Simulation summary

1. CaPdCd$_{2}$ (No. 62), r2SCAN structure, axes c < a < b: r2SCAN+SOC product ρλ of resistivity and mean free path (constant mean free path, along a) 17.1 ×10⁻¹⁶ Ω m², product ρλ of resistivity and mean free path (constant mean free path, along b) 14.1 ×10⁻¹⁶ Ω m², product ρλ of resistivity and mean free path (constant mean free path, along c) 19.6 ×10⁻¹⁶ Ω m², product ρλ of resistivity and mean free path (constant mean free path, from the conductivity's mean over directions) 16.6 ×10⁻¹⁶ Ω m²
2. amorphous Al2O3 with 7.2 OH per nm², MoOCl4 adsorbed on a full inhibitor layer of ethanol (bound by EtOH + OH* → C2H5O* + H2O; 5.4 per nm²), less one molecule per cell,, 1.11 nm² cell: r2SCAN+rVV10 (remark: not checked against measurements; one patch of a glass that a learned potential made; the slab has a lower form) molecular adsorption energy (negative if bound) -0.87 eV
3. amorphous InGaZnO$_{4}$, In atom (with a share of the trapped electrons; neighbours O at 2.06, 2.14 and 2.25 Å; nearest metal Ga at 2.68 Å; 2.27 Å from the defect) at an O vacancy (charge 0; the missing O was bonded to 1 In, 1 Ga and 2 Zn; nearest metals Ga at 1.8 Å, In at 2.3 Å, Zn at 2.5 Å, Zn at 2.5 Å and Zn at 3.2 Å): r2SCAN meta-GGA (remark: not checked against measurements; a learned potential made the glass; with the core hole its sign may differ) initial-state In 1s binding-energy shift (relative to its element's mean in the defect-free film) 0.46 eV, initial-state In 1s binding-energy shift (relative to the same atom without the defect) 0.77 eV
4. α-quartz SiO2 (P3221), Ge on Si's site next to P on Si's site, charge 0, spin 1/2, about C1 symmetry, nucleus: Si with 4 O at 1.60 to 1.62 Å, 3.15 Å from the atom with the most spin: PBEsol on HSE06 geometries (remark: this charge is never the stable one) net spin on the atom (in its Voronoi cell) 0.006 electrons
5. the aqueous conversion of [TeF2(OH)2] (seesaw, singlet) to [TeF2(OH)2(H2O)] (square pyramidal, singlet), balanced by liquid water: PBE0-D3(BJ)/SMD//B3LYP-D4 with no outer waters (remark: not checked against measurements) standard Gibbs energy change at 25 °C 9.2 kJ/mol
6. (0001) surface of β-Si$_{3}$N$_{4}$ with NH$_{2}$ and NH coverages of 6.0 and 6.0 nm⁻², Hf atom (bonded to 4 O, and to N of the surface) of intact adsorbed Hf(OiPr)4, coverage 0.67 per nm²: r2SCAN ΔSCF on r2SCAN+rVV10 geometries (remark: not checked against measurements; less sure for a transition metal in a compound) core-level Hf 4f7/2 binding-energy shift (relative to Hf bonded to 4 O in gaseous Hf(OiPr)4) -1.15 eV, initial-state part of the Hf 4f7/2 shift (relative to Hf bonded to 4 O in gaseous Hf(OiPr)4) -0.28 eV, final-state (screening) part of the Hf 4f7/2 shift (relative to Hf bonded to 4 O in gaseous Hf(OiPr)4) -0.87 eV
7. the gas-phase dissociative electron attachment e⁻ + Nb(OEt)3 → Nb(OEt)2 + OEt⁻: ωB97M-V//ωB97X-D3(BJ) (remark: not checked against measurements) thermochemical threshold energy at 0 K 2.65 eV
8. surface reaction CHNH(a) → CH(a) + NH(a) over Si-terminated PtSi(011) (axes b < a < c): harmonic transition-state theory on r2SCAN+rVV10//rev-vdW-DF2 (remark: the same calculation in rev-vdW-DF2 missed its lab check on barriers; the surface itself rearranges) log10 of the backward rate constant in s⁻¹ (300 °C, per site at unit coverages) 0.1
9. the aqueous equilibrium [Al(H2O)6]³⁺ + C2H6O7P2²⁻ ⇌ [Al(C2H6O7P2)(H2O)5]⁺ + H2O, ligand, in any protonation state: 1-hydroxyethane-1,1-diphosphonate: ωB97M-V/SMD//B3LYP-D4 with 12 explicit outer waters (remark: this method missed its lab check; the method's mean absolute error on like measurements is 1.8 log units) log10 of the binding constant at 25 °C 8.0, standard Gibbs energy of reaction at 25 °C -45.9 kJ/mol
10. Si, pair made of platinum at a substitutional site and arsenic at a substitutional site, charge -1, spin 1, about C3v symmetry, nucleus: Si with 1 Pt at 2.31 Å and 3 Si at 2.33 to 2.36 Å, 2.31 Å from the atom with the most spin, mean of 3 alike: DD-PBE0 on HSE06 geometries (remark: the ground state is unsure; sensitive to the k-mesh) net spin on the atom (in its Voronoi cell) 0.191 electrons
11. the gas-phase dissociative ionization e⁻ + Ti(SiMe3)Cl3 → TiCl3⁺ + SiMe3 + 2 e⁻: ωB97M-V//ωB97X-D3(BJ) (remark: not checked against measurements) thermochemical threshold energy at 0 K 11.07 eV
12. antipolar orthorhombic Pbca Hf$_{0.5}$Zr$_{0.5}$O$_{2}$ with a neodymium cation fraction of 12.5% and a compensating oxygen-vacancy concentration of 3.12% of O sites, stress-free, one quasi-random Hf14Zr14Nd4O62 cell: HSE06 on r2SCAN+rVV10 geometries (remark: not checked against measurements; 4f levels left out) computed band gap (counting any defect levels) 5.24 eV
13. amorphous oxide of In and Zn in the atomic ratio 1:2, In atom (bonded to 5 O; to 6 O without the defect; 2.62 Å from the defect) at an O vacancy holding two H (charge 0; as two H on metals; the missing O was bonded to 4 In; nearest metals In at 2.3 Å, In at 2.6 Å, In at 2.6 Å, In at 2.8 Å and Zn at 3.0 Å): r2SCAN meta-GGA (remark: such values missed their lab check, which had only other elements; a learned potential made the glass) quadrupole coupling C_Q of ¹¹⁵In 355 MHz, field-gradient asymmetry η 0.31
14. tetragonal (P42/nmc) phase of ZrO$_{2}$ doped with Zn on 3.12% of cation sites, with 1.56% of the O sites vacant for charge compensation, stress-free, one quasi-random Zr31ZnO63 cell: DFT (PBEsol) (remark: the same calculation in r2SCAN+rVV10 missed its lab check) energy relative to the polar Pca21 phase 12.0 meV per formula unit
15. Σ3 (112)[1$\bar{1}$0] symmetric tilt CSL boundary in CsCl-type RhAl with Al substituted by Cu, one solute atom per 0.87 nm²: r2SCAN meta-GGA (remark: not checked against measurements) Rice-Wang change in the work of separation per solute atom (negative if embrittling) (solute at its most stable site on either fracture surface) 0.51 eV, change in the work of separation per area (solute at its most stable site on either fracture surface) 0.09 J/m², free-surface segregation energy from a substitutional site in bulk RhAl (negative if bound) (solute at its most stable site on either fracture surface) 0.43 eV
16. ordered Mg$_{0.5}$Zn$_{0.5}$Ag (No. 225): r2SCAN meta-GGA (remark: not checked against measurements) share of the projected density of states at the Fermi level (Mg s orbitals) 8 %, share of the projected density of states at the Fermi level (Mg p orbitals) 10 %, share of the projected density of states at the Fermi level (Ag s orbitals) 20 %, share of the projected density of states at the Fermi level (Ag p orbitals) 27 %, share of the projected density of states at the Fermi level (Ag d orbitals) 7 %, share of the projected density of states at the Fermi level (Zn s orbitals) 9 %
17. SiH3SiH2 adsorbed on Si-terminated Mo5Si3(110): optB88-vdW//rev-vdW-DF2 (remark: the same calculation in rev-vdW-DF2 missed its lab check) formation energy (against SiH4(g) and H2(g)) -1.36 eV
18. As substitution for Si at the (131) TB of C54 TiSi$_{2}$, substituting for Si 0.4 Å from the boundary plane, one solute atom per 0.73 nm², with a the shortest axis and c the longest: r2SCAN meta-GGA (remark: not checked against measurements) segregation energy from a substitutional site in bulk TiSi2 (negative if bound) -0.02 eV
19. single Sc atom on freestanding monolayer 1H-WSe$_{2}$ with a V_W defect, where it lands from below: r2SCAN+rVV10 Bader charge of Sc 1.63 e, Hirshfeld moment of Sc 0.07 μB, net spin moment 3 μB, shortest Sc-Se distance 2.44 Å
20. the gas-phase dissociative electron attachment e⁻ + GeCl3(StBu) → GeCl2(StBu)⁻ + Cl: B2GP-PLYP-D3(BJ)//ωB97X-D3(BJ) (remark: not checked against measurements) thermochemical threshold energy at 0 K 0.50 eV
21. amorphous HfO$_{2}$ with 6.7×10¹⁴ OH/cm², reaction O-H* + Hf(MeCp)2Me(OMe) → O-Hf(MeCp)2(OMe)* + CH4 (Hf(MeCp)2Me(OMe) = methoxo(methyl)bis(methylcyclopentadienyl)hafnium) at a full inhibitor layer of trimethoxy(propyl)silane (bound by Si(nPr)(OMe)3 + H* → SiC5H13O2* + CH4O; 2.5 per nm²), 1.19 nm² cell, gas at 10 Pa: transition-state theory on ωB97M-V//r2SCAN+rVV10 (remark: not checked against measurements; from a constrained structure, not a true saddle; one patch of a glass that a learned potential made; with estimated vibrations) log10 of the rate constant of the reaction from the adsorbed state in s⁻¹ (250 °C) -38.3
22. 180° polarization domain wall on (31$\bar{4}$0) in wurtzite-structure InN, an IDB* with a kink every 3½ cells, whose step moves those kinks, at +4% biaxial strain across the polar axis: r2SCAN+rVV10 (remark: not checked against measurements; one structure has almost no gap; small changes of the gap are unreliable) computed band gap (of a single domain, on the supercell's k-mesh) 0.11 eV, computed band gap (with the walls, on the supercell's k-mesh) 0.04 eV, valence band edge relative to a single domain's 0.05 eV, conduction band edge relative to a single domain's -0.03 eV
23. 2-atom Ni cluster on Ru(0001), with a full layer of H in fcc hollows, lowest form found, including any reaction with the surface: r2SCAN+rVV10 (remark: it reacts with the surface, and a lower structure may well be missing) shortest Ni-Ni distance within the cluster 2.38 Å, shortest distance to a surface H atom 1.60 Å, net Bader charge on the cluster 0.63 e, net Hirshfeld spin moment on the cluster 0.8 μB, adhesion energy against the free cluster frozen in this shape (positive if bound) 5.97 eV
24. a-SiO_x with x = 1.75 (simulation cell: Si$_{40}$O$_{70}$), reaction Si-O + HF → Si-F + H-O of one molecule with one Si-O bond, lowest found in a search over such bonds: PBE0-D3(BJ) on r2SCAN+rVV10 geometries (remark: barely checked against measurements; the glass is a bond-switching model; probably about 0.2 eV too low, to judge by coupled cluster on molecules) transition-state energy (relative to the free gas and the empty glass) 0.31 eV
25. zinc-blende InP (F-43m), P on In's site, charge 0: r2SCAN meta-GGA Bader charge of P (one atom 0.7 Å from the defect's centre) 0.00 e, Bader charge of P (mean over 3 atoms 2.2 Å from the defect's centre) -0.57 e, Bader charge of P (one atom 2.9 Å from the defect's centre) -0.74 e, Bader charge of In (mean over 3 atoms 3.7 Å from the defect's centre) 0.83 e, Bader charge of In (mean over 2 atoms 4.2 Å from the defect's centre) 0.82 e, Bader charge of P (mean over 3 atoms 4.4 Å from the defect's centre) -0.82 e
26. TaSi2 (P6222), interstitial F: LAK + defect scattering theory (remark: not checked against measurements) residual resistivity in the dilute limit (averaged over directions) 41.3 μΩ cm per at.%
27. phosphosilicate glass with one P to eight Si (modelled as Si32P4O74), reaction P=O + HF → P(F)-OH of one molecule with one P=O bond, at one 1.45 Å bond picked as typical, with the attacked P bonded to O at 1.45, O at 1.57, O at 1.57 and O at 1.58 Å, and the double bond's O to 1 P: PBE0-D3(BJ) on r2SCAN+rVV10 geometries (remark: barely checked against measurements; the glass is a bond-switching model; probably about 0.2 eV too low, to judge by coupled cluster on molecules) transition-state energy (relative to the free gas and the empty glass) 0.64 eV, activation barrier (from the molecule's lowest state beside the bond) 1.33 eV
28. gaseous TeMe(SH), name: methyl(sulfanyl)tellurium: ωB97X-D3(BJ) zero-point energy 1.271 eV, lowest harmonic wavenumber 116 cm-1, highest harmonic wavenumber 3205 cm-1
29. amorphous oxide of Ga and Zn in the atomic ratio 1:5, O atom (bonded to 4 Zn at 1.84 to 2.08 Å), defect-free, quenched sample 2: LAK on r2SCAN geometries (remark: such values missed their lab check; a learned potential made the glass) quadrupole coupling C_Q of ¹⁷O 1.33 MHz
30. amorphous In-Ga-Zn oxide (In:Ga:Zn = 2:1:1), In atom (bonded to 6 O; 2.62 Å from the defect) at interstitial H (charge +1; as a hydroxyl; nearest metals In at 2.6 Å, In at 2.7 Å, In at 2.7 Å, Zn at 2.8 Å and Ga at 3.2 Å): HSE06 on r2SCAN geometries (remark: such values missed their lab check, which had only other elements; a learned potential made the glass) quadrupole coupling C_Q of ¹¹⁵In 152 MHz
31. gaseous RuF(CO)3, name: tricarbonylfluororuthenium: r2SCAN-D4//ωB97X-D3(BJ) (remark: not checked against measurements) vertical ionization energy 9.30 eV, adiabatic ionization energy 8.05 eV, vertical electron affinity 2.37 eV, adiabatic electron affinity 2.86 eV, anion vertical detachment energy 3.53 eV
32. CuAl (No. 12), randomly located aluminum vacancy defects (V_Al), 3.0 per 100 lattice sites, or 6% of the Al sites: r2SCAN on PBEsol geometries density of states at the Fermi level 0.20 states/(eV atom)